Simulation summary

Within SCAN+rVV10, Hf1 La1 O1 Y2 in P4/mmm is found to have a D(E) averaged from about 0.2 eV below to about 0.2 eV above E_F of 0.985 states/eV per atom.

Within rSCAN, SrMgZn3 in I-4m2 (remark: doubtful: it includes the strain energy of another functional's geometry) is found to have a formation enthalpy of -0.2 eV atom⁻¹.